BaAu₂O₄ (I4₁/a), Baᵢ, at the chemical potentials of the host's decomposition phases | r2SCAN with HSE06 band edges (remark: further charges may be stable) | formation energy for EF in the middle of the band gap 5.50 eV
ferroelectric orthorhombic hafnium oxide, Ti_Hf, optimal growth conditions for forming the defect | r2SCAN with HSE06 band edges | formation energy for EF in the middle of the band gap 0.56 eV
CdZnSe2 (Pmn21), Mn on Zn's site, in the growth that favours it most | r2SCAN+rVV10 with HSE06 band edges (remark: further charges may be stable) | formation energy for EF in the middle of the band gap 0.04 eV
BaZn₂(PO₄)₂ (P2₁/c), La_Ba, optimal growth conditions for forming the defect | r2SCAN with HSE06 band edges (remark: further charges may be stable) | formation energy for EF in the middle of the band gap 0.22 eV
rutile titanium dioxide (P4₂/mnm), Cᵢ, optimal growth conditions for forming the defect | r2SCAN with HSE06 band edges | formation energy for EF in the middle of the band gap -0.92 eV
ilmenite-type lithium niobate, F_O, optimal growth conditions for forming the defect | r2SCAN with HSE06 band edges | formation energy for EF in the middle of the band gap -0.51 eV
tetragonal strontium magnesium molybdate, Sr_Mg, optimal growth conditions for forming the defect | r2SCAN with HSE06 band edges | formation energy for EF in the middle of the band gap 2.12 eV
Sr₂GeO₄ (strontium orthogermanate) (Pna2₁), Al_Ge, Wyck. 4a, frac. coords. 0.24 0.72 0.49, most defect-favoring growth limit | r2SCAN with HSE06 band edges | formation energy for EF in the middle of the band gap -0.11 eV
alpha-TeO2 (P41212), interstitial Cu, in the growth that favours it most | r2SCAN with HSE06 band edges | formation energy for EF in the middle of the band gap 1.38 eV
CaZnOS (calcium zinc oxysulfide) (P6₃mc), S_O, optimal growth conditions for forming the defect | r2SCAN with HSE06 band edges | formation energy for EF in the middle of the band gap 1.02 eV
collinsite (Ca₂Mg(PO₄)₂·2H₂O), Ca_Mg, optimal growth conditions for forming the defect | r2SCAN with HSE06 band edges | formation energy for EF in the middle of the band gap 0.75 eV
LiNbO3-type zinc metastannate, Cr_Sn, optimal growth conditions for forming the defect | r2SCAN with HSE06 band edges | formation energy for EF in the middle of the band gap 1.20 eV
monoclinic double perovskite Sr₂InNbO₆, Mg_In, optimal growth conditions for forming the defect | r2SCAN with HSE06 band edges | formation energy for EF in the middle of the band gap -0.34 eV
Ba₂InO₃F (P4/nmm), O_F, optimal growth conditions for forming the defect | r2SCAN with HSE06 band edges | formation energy for EF in the middle of the band gap -0.58 eV
K₄B₁₀O₁₅(OH)₄ (C2/c), Ge_B, 8f position, fractional coordinates 0.04, 0.34, 0.83, synthesis conditions most favouring the defect | r2SCAN with HSE06 band edges | formation energy for EF in the middle of the band gap 1.71 eV
2H-tungsten disulfide, Kᵢ, optimal growth conditions for forming the defect | r2SCAN+rVV10 with HSE06 band edges | formation energy for EF in the middle of the band gap 2.50 eV
Sr₂BiV₃O₁₁ (P-1), Mn_V, 2i site at (0.14, 0.11, 0.84), under the growth conditions most favorable for the defect | r2SCAN with HSE06 band edges | formation energy for EF in the middle of the band gap 1.19 eV
CaZrV₂O₈ (I-4m2), Ca_Zr, optimal growth conditions for forming the defect | r2SCAN with HSE06 band edges (remark: further charges may be stable) | formation energy for EF in the middle of the band gap 1.87 eV
BaTi₂O₅ (barium dititanate) (Pnma), Baᵢ, optimal growth conditions for forming the defect | r2SCAN with HSE06 band edges (remark: further charges may be stable) | formation energy for EF in the middle of the band gap 3.14 eV
zinc-blende GaSb (F-43m), Mn on Ga's site, in the growth that favours it most | r2SCAN+rVV10 with HSE06 band edges | formation energy for EF in the middle of the band gap 0.64 eV
Lu₃Ga₅O₁₂ (lutetium gallium garnet) (Ia-3d), Mg_Ga, Wyck. 16a, frac. coords. 0 0 0, most defect-favoring growth limit | r2SCAN with HSE06 band edges (remark: further charges may be stable) | formation energy for EF in the middle of the band gap 0.28 eV
Te (tellurium) (R-3), As_Te, optimal growth conditions for forming the defect | r2SCAN+rVV10 with HSE06 band edges (remark: further charges may be stable) | formation energy for EF in the middle of the band gap 0.29 eV
RTP (rubidium titanyl phosphate), Al_Ti, Wyck. 4a, frac. coords. 0.25 0.76 0.82, most defect-favoring growth limit | r2SCAN with HSE06 band edges | formation energy for EF in the middle of the band gap 0.50 eV
MgZrN₂ (R-3m), Nb_Zr, optimal growth conditions for forming the defect | r2SCAN with HSE06 band edges | formation energy for EF in the middle of the band gap -0.46 eV
Na2Ba2UO2S4 (P-1), S on O's site, in the growth that favours it most | r2SCAN with HSE06 band edges | formation energy for EF in the middle of the band gap 1.16 eV
γ-manganese tetraphosphide, O_P, Wyck. 4a, frac. coords. 0.2 0.25 0.44, most defect-favoring growth limit | r2SCAN with HSE06 band edges | formation energy for EF in the middle of the band gap 2.74 eV
Ba₂Bi₂O₇ (Imma), W_Bi, 4b site (0, 0, 0.5), in equilibrium with the compound's decomposition products | r2SCAN with HSE06 band edges (remark: further charges may be stable) | formation energy for EF in the middle of the band gap -0.19 eV
Li₅TaO₅ (C2/m), Tm_Li, 4i site at (0.29, 0, 0.15), under the growth conditions most favorable for the defect | r2SCAN with HSE06 band edges (remark: further charges may be stable) | formation energy for EF in the middle of the band gap -0.80 eV
Ca₂Al₂Hf₂O₉ (Pbcn), F_O, Wyckoff 8d, x = 0.01, y = 0.23, z = 0.93, optimal growth conditions for forming this defect | r2SCAN with HSE06 band edges (remark: further charges may be stable) | formation energy for EF in the middle of the band gap -0.25 eV
Tb₃ONSe₂ (C2/m), O_Se, 4i site at (0.21, 0, 0.15), under the growth conditions most favorable for the defect | r2SCAN with HSE06 band edges | formation energy for EF in the middle of the band gap 1.47 eV
cubic hafnium(IV) nitride, Sc_Hf, at the chemical potentials of the host's decomposition phases | r2SCAN with HSE06 band edges | formation energy for EF in the middle of the band gap 0.62 eV
Ba3ZnNb2O9 (P-3m1), La on Ba's site, site 1a at 0 0 0, in the growth that favours it most | r2SCAN with HSE06 band edges (remark: further charges may be stable) | formation energy for EF in the middle of the band gap -0.76 eV